tetragonal rutile tin dioxide, Na_Sn; r²SCAN (remark: this charge state isn't settled); Bader charge of the Na atom (defect charge +1): 0.87 e